{"formula": "SiC2O4", "sg": "No. 15", "xc": "r2SCAN+rVV10", "remark": "doubtful", "effective mass of electrons [m₀]": 3.28}
{"formula": "ZnIn3PSe4", "sg": "P1", "xc": "DFT (LDA)", "effective mass of electrons [m₀]": 0.09}
{"formula": "AgIrS2", "sg": "No. 166", "xc": "vdW-DF3-opt1", "remark": "doubtful: the gap is so narrow that the bands may be inverted", "effective mass of electrons [m₀]": 0.28}
{"formula": "KCuTe", "sg": "Cmcm", "xc": "DFT-PBEsol", "effective mass of electrons [m₀]": 0.41}
{"formula": "RbKCaH4", "sg": "I4mm", "xc": "DFT-HSE06", "effective mass of electrons [m₀]": 0.78}
{"formula": "YSAt", "sg": "No. 11", "xc": "HSE03", "effective mass of electrons [m₀]": 1.13}
{"formula": "Sr2PdTeO6", "sg": "No. 12", "xc": "DFT-PBEsol", "effective mass of electrons [m₀]": 2.81}
{"formula": "Sc2InAlN4", "sg": "No. 166", "xc": "WC", "effective mass of electrons [m₀]": 0.52}
{"formula": "BaScAgTe2Se", "sg": "Cmcm", "xc": "r2SCAN+D3(BJ)-ATM", "effective mass of electrons [m₀]": 0.60}
{"formula": "cesium nitrite", "sg": "No. 44", "xc": "DFT-r2SCAN", "remark": "doubtful", "effective mass of electrons [m₀]": 3.93}
{"formula": "RbCsSc2Se4", "sg": "No. 187", "xc": "DFT (LDA)", "effective mass of electrons [m₀]": 1.66}
{"formula": "Li3AgI4", "sg": "No. 121", "xc": "DFT-r2SCAN", "effective mass of electrons [m₀]": 0.35}
{"formula": "Be2ZnCd3Te6", "sg": "No. 1", "xc": "HISS", "effective mass of electrons [m₀]": 0.16}
{"formula": "aluminum niobate", "sg": "No. 109", "xc": "DFT-PBEsol", "effective mass of electrons [m₀]": 1.63}
{"formula": "In2Al2As3Sb", "sg": "No. 8", "xc": "DFT-r2SCAN", "effective mass of electrons [m₀]": 0.08}
{"formula": "Pb3CdSn2S6", "sg": "No. 38", "xc": "DFT-r2SCAN", "remark": "doubtful: the gap is so narrow that the bands may be inverted", "effective mass of electrons [m₀]": 0.34}
{"formula": "RbLaAu2Br6", "sg": "No. 146", "xc": "DFT-r2SCAN", "effective mass of electrons [m₀]": 0.30}
{"formula": "cadmium metastannate", "sg": "No. 167", "xc": "DFT-r2SCAN", "effective mass of electrons [m₀]": 0.18}
{"formula": "Cd2Al2Se5", "sg": "No. 164", "xc": "r2SCAN+D3(BJ)", "effective mass of electrons [m₀]": 0.16}
{"formula": "K2ScCl5", "sg": "No. 123", "xc": "WC", "remark": "doubtful", "effective mass of electrons [m₀]": 2.46}
{"formula": "lutetium hafnate", "sg": "No. 12", "xc": "BLYP", "effective mass of electrons [m₀]": 0.47}
{"formula": "Rb2H2Se", "sg": "C2/c", "xc": "DFT-r2SCAN", "effective mass of electrons [m₀]": 0.70}
{"formula": "K2InCoO4", "sg": "No. 8", "xc": "r2SCAN+rVV10", "remark": "doubtful", "effective mass of electrons [m₀]": 7.14}
{"formula": "Ba2CaSe3", "sg": "No. 164", "xc": "N12", "effective mass of electrons [m₀]": 0.41}